According to B3LYP, CdHg5S3Se3 (Cm) (remark: doubtful: it includes the strain energy of another functional's geometry) has a mixing energy relative to Hg2SSe and Cd2SSe in the R3m structure of 8.378 meV/atom.